Computed values

- AsTe [P-3m1]: r2SCAN+SOC (remark: The undoped crystal's own electrons and holes change the coefficient by 10 μV/K or more up to 10¹⁹ per cm³ at 300 K, up to 10²⁰ at 600 K and up to 10²⁰ at 900 K, and the second set's often at heavier doping and lower temperature too. Those values, of which some even have their sign reversed, hang on the overlap, and on giving electrons and holes the same relaxation time. r2SCAN can close a real gap) conductivity-to-relaxation-time ratio (undoped, c direction, 300 K) 2.4 ×10¹⁸ per Ω m s, conductivity-to-relaxation-time ratio (undoped, c direction, 600 K) 5.4 ×10¹⁸ per Ω m s, conductivity-to-relaxation-time ratio (undoped, c direction, 900 K) 8.6 ×10¹⁸ per Ω m s
- gamma-In2Se3: r2SCAN+SOC conductivity-to-relaxation-time ratio (undoped, c direction, 900 K) 0.00063 ×10¹⁸ per Ω m s
- CuInS2 [R3m]: HSE06+SOC undoped electrical conductivity over relaxation time along the a axis at 300 K 0.96 ×10¹⁸ per Ω m s, undoped electrical conductivity over relaxation time along the a axis at 600 K 2.7 ×10¹⁸ per Ω m s, undoped electrical conductivity over relaxation time along the a axis at 900 K 5.0 ×10¹⁸ per Ω m s, conductivity-to-relaxation-time ratio (undoped, c direction, 300 K) 0.46 ×10¹⁸ per Ω m s, conductivity-to-relaxation-time ratio (undoped, c direction, 600 K) 1.6 ×10¹⁸ per Ω m s, conductivity-to-relaxation-time ratio (undoped, c direction, 900 K) 3.1 ×10¹⁸ per Ω m s
- antiperovskite Sm3AlC: HSE intrinsic σ/τ at 300 K 12 ×10¹⁸ per Ω m s, intrinsic σ/τ at 600 K 20 ×10¹⁸ per Ω m s, intrinsic σ/τ at 900 K 31 ×10¹⁸ per Ω m s
- WMo2S6 [P3m1, No. 156]: r2SCAN+SOC (remark: The undoped crystal's own electrons and holes change the coefficient by 10 μV/K or more up to 10¹⁸ per cm³ at 900 K, and the second set's often at heavier doping and lower temperature too. Those values hang on the gap, and on giving electrons and holes the same relaxation time. r2SCAN usually makes a gap too narrow. HSE06 gives these bands a gap of 1.45 eV) conductivity-to-relaxation-time ratio (undoped, c direction, 600 K) 8.5e-05 ×10¹⁸ per Ω m s, conductivity-to-relaxation-time ratio (undoped, c direction, 900 K) 0.0043 ×10¹⁸ per Ω m s
- Bi2Ge2Te5 [R3m]: r2SCAN+SOC (remark: The undoped crystal's own electrons and holes change the coefficient by 10 μV/K or more up to 10¹⁹ per cm³ at 300 K, up to 10²⁰ at 600 K and up to 10²⁰ at 900 K, and the second set's often at heavier doping and lower temperature too. Those values, of which some even have their sign reversed, hang on the overlap, and on giving electrons and holes the same relaxation time. r2SCAN can close a real gap. HSE06 gives these bands no gap) conductivity-to-relaxation-time ratio (undoped, c direction, 300 K) 1.2 ×10¹⁸ per Ω m s, conductivity-to-relaxation-time ratio (undoped, c direction, 600 K) 2.1 ×10¹⁸ per Ω m s, conductivity-to-relaxation-time ratio (undoped, c direction, 900 K) 3.5 ×10¹⁸ per Ω m s
- BaSrMgP2 [Cmc21]: r2SCAN+SOC undoped electrical conductivity over relaxation time along the a axis at 600 K 2.4e-05 ×10¹⁸ per Ω m s, undoped electrical conductivity over relaxation time along the b axis at 600 K 6.2e-06 ×10¹⁸ per Ω m s, conductivity-to-relaxation-time ratio (undoped, c direction, 600 K) 1e-05 ×10¹⁸ per Ω m s
- La6CrO12 [R-3, No. 148]: HSE06+SOC (remark: The holes are so heavy that they may hop rather than move in bands, which the calculation assumes) undoped electrical conductivity over relaxation time along the a axis at 900 K 3.4e-05 ×10¹⁸ per Ω m s, conductivity-to-relaxation-time ratio (undoped, c direction, 900 K) 2.8e-05 ×10¹⁸ per Ω m s
- RbNdTe2 [R-3m, No. 166]: r2SCAN+SOC intrinsic σ/τ at 600 K 2.6e-05 ×10¹⁸ per Ω m s
- BaAuTeF [P4/nmm, No. 129]: HSE06+SOC intrinsic σ/τ at 600 K 1.4e-05 ×10¹⁸ per Ω m s
- Ag3InAl2Se6 [I-4, No. 82]: r2SCAN+SOC (remark: The undoped crystal's own electrons and holes change the coefficient by 10 μV/K or more up to 10¹⁸ per cm³ at 900 K, and the second set's often at heavier doping and lower temperature too. Those values hang on the gap, and on giving electrons and holes the same relaxation time. r2SCAN usually makes a gap too narrow. HSE06 gives these bands a gap of 1.75 eV) undoped electrical conductivity over relaxation time along the a axis at 600 K 3.3e-05 ×10¹⁸ per Ω m s, conductivity-to-relaxation-time ratio (undoped, c direction, 600 K) 3.4e-05 ×10¹⁸ per Ω m s
- BiGa2S4 [P4/nnc, No. 126]: r2SCAN+SOC undoped electrical conductivity over relaxation time along the a axis at 900 K 2.4e-05 ×10¹⁸ per Ω m s, conductivity-to-relaxation-time ratio (undoped, c direction, 900 K) 2.3e-05 ×10¹⁸ per Ω m s
- BaPd2S4 [P21/m, No. 11]: HSE06+SOC undoped electrical conductivity over relaxation time along the best-conducting direction at 900 K 0.00026 ×10¹⁸ per Ω m s, second-largest eigenvalue of the σ/τ tensor at zero doping and 900 K 0.00012 ×10¹⁸ per Ω m s, σ_3/τ (undoped, 900 K) 0.00010 ×10¹⁸ per Ω m s
- Pb2O3 [Cmcm]: r2SCAN+SOC (remark: The undoped crystal's own electrons and holes change the coefficient by 10 μV/K or more up to 10¹⁸ per cm³ at 900 K, and the second set's often at heavier doping and lower temperature too. Those values hang on the gap, and on giving electrons and holes the same relaxation time. r2SCAN usually makes a gap too narrow. HSE06 gives these bands a gap of 1.86 eV) intrinsic σ/τ at 600 K 3.9e-05 ×10¹⁸ per Ω m s
- ScInS3 [Cmc21, No. 36]: r2SCAN+SOC undoped electrical conductivity over relaxation time along the a axis at 900 K 3.8e-05 ×10¹⁸ per Ω m s, undoped electrical conductivity over relaxation time along the b axis at 900 K 4.6e-05 ×10¹⁸ per Ω m s, conductivity-to-relaxation-time ratio (undoped, c direction, 900 K) 4e-05 ×10¹⁸ per Ω m s
- Heusler LiAg2In [Fm-3m]: HSE06+SOC intrinsic σ/τ at 300 K 1500 ×10¹⁸ per Ω m s, intrinsic σ/τ at 600 K 1500 ×10¹⁸ per Ω m s, intrinsic σ/τ at 900 K 1500 ×10¹⁸ per Ω m s
- AgAl5Te8 [P-42m]: r2SCAN+SOC (remark: The undoped crystal's own electrons and holes change the coefficient by 10 μV/K or more up to 10¹⁸ per cm³ at 900 K, and the second set's often at heavier doping and lower temperature too. Those values hang on the gap, and on giving electrons and holes the same relaxation time. r2SCAN usually makes a gap too narrow. HSE06 gives these bands a gap of 1.63 eV) intrinsic σ/τ at 600 K 4.8e-05 ×10¹⁸ per Ω m s
- CuAuAl2O4 [P-6m2, No. 187]: r2SCAN+SOC (remark: The undoped crystal's own electrons and holes change the coefficient by 10 μV/K or more up to 10¹⁸ per cm³ at 900 K, and the second set's often at heavier doping and lower temperature too. Those values hang on the gap, and on giving electrons and holes the same relaxation time. r2SCAN usually makes a gap too narrow. HSE06 gives these bands a gap of 2.11 eV) undoped electrical conductivity over relaxation time along the a axis at 600 K 3.6e-05 ×10¹⁸ per Ω m s, conductivity-to-relaxation-time ratio (undoped, c direction, 600 K) 3.9e-05 ×10¹⁸ per Ω m s
- CuC2NH2Br [P-1]: HSE06+SOC intrinsic σ/τ at 900 K 3.6e-05 ×10¹⁸ per Ω m s
- Hf2N2Se [P63/mmc, No. 194]: HSE06+SOC undoped electrical conductivity over relaxation time along the a axis at 600 K 6.8e-06 ×10¹⁸ per Ω m s, undoped electrical conductivity over relaxation time along the a axis at 900 K 0.0013 ×10¹⁸ per Ω m s, conductivity-to-relaxation-time ratio (undoped, c direction, 600 K) 3.5e-06 ×10¹⁸ per Ω m s, conductivity-to-relaxation-time ratio (undoped, c direction, 900 K) 0.00054 ×10¹⁸ per Ω m s
- MgZn4Te5 [P3m1, No. 156]: HSE06+SOC undoped electrical conductivity over relaxation time along the a axis at 900 K 1.4e-05 ×10¹⁸ per Ω m s, conductivity-to-relaxation-time ratio (undoped, c direction, 900 K) 5.3e-06 ×10¹⁸ per Ω m s
- WS2 [P-6m2]: HSE06+SOC conductivity-to-relaxation-time ratio (undoped, c direction, 900 K) 0.00022 ×10¹⁸ per Ω m s
- ZnTe [P6422, No. 181]: HSE06+SOC undoped electrical conductivity over relaxation time along the a axis at 600 K 1.2e-05 ×10¹⁸ per Ω m s, conductivity-to-relaxation-time ratio (undoped, c direction, 600 K) 3.8e-05 ×10¹⁸ per Ω m s
- Ba5Sb2OSe [P4/mmm, No. 123]: HSE06+SOC intrinsic σ/τ at 600 K 0.00034 ×10¹⁸ per Ω m s, intrinsic σ/τ at 900 K 0.012 ×10¹⁸ per Ω m s
- Sr2CaTe3 [P-3m1, No. 164]: HSE06+SOC undoped electrical conductivity over relaxation time along the a axis at 900 K 1.9e-05 ×10¹⁸ per Ω m s, conductivity-to-relaxation-time ratio (undoped, c direction, 900 K) 1.9e-05 ×10¹⁸ per Ω m s
- La2AgCuO2S2 [P-4m2, No. 115]: r2SCAN+SOC intrinsic σ/τ at 900 K 6.2e-05 ×10¹⁸ per Ω m s
- high-pressure orthorhombic FeP4: HSE06+SOC undoped electrical conductivity over relaxation time along the a axis at 900 K 0.00012 ×10¹⁸ per Ω m s, undoped electrical conductivity over relaxation time along the b axis at 900 K 0.00013 ×10¹⁸ per Ω m s, conductivity-to-relaxation-time ratio (undoped, c direction, 900 K) 9.9e-05 ×10¹⁸ per Ω m s
- 4H-Ge [P63/mmc, No. 194]: HSE06+SOC undoped electrical conductivity over relaxation time along the a axis at 300 K 4.6e-05 ×10¹⁸ per Ω m s, undoped electrical conductivity over relaxation time along the a axis at 600 K 0.025 ×10¹⁸ per Ω m s, undoped electrical conductivity over relaxation time along the a axis at 900 K 0.28 ×10¹⁸ per Ω m s, conductivity-to-relaxation-time ratio (undoped, c direction, 600 K) 0.0083 ×10¹⁸ per Ω m s, conductivity-to-relaxation-time ratio (undoped, c direction, 900 K) 0.15 ×10¹⁸ per Ω m s
- SrCuScS3 [Cmcm, No. 63]: HSE06+SOC intrinsic σ/τ at 900 K 4.4e-05 ×10¹⁸ per Ω m s
- Sr3Ti2O5F4 [I4/mmm, No. 139]: r2SCAN+SOC undoped electrical conductivity over relaxation time along the a axis at 900 K 5.4e-05 ×10¹⁸ per Ω m s
- 2-MnP4 [P-1]: HSE06+SOC intrinsic σ/τ at 900 K 0.00092 ×10¹⁸ per Ω m s
- MgPd2PtO6 [Cmmm]: HSE06+SOC conductivity-to-relaxation-time ratio (undoped, c direction, 300 K) 0.0084 ×10¹⁸ per Ω m s, conductivity-to-relaxation-time ratio (undoped, c direction, 600 K) 0.77 ×10¹⁸ per Ω m s, conductivity-to-relaxation-time ratio (undoped, c direction, 900 K) 5.2 ×10¹⁸ per Ω m s